Computed values

Mo3SnN (Pm-3m, cubic) by r2SCAN meta-GGA -> λ_dip (reflectance) 480 nm, dip reflectivity R_dip 55 %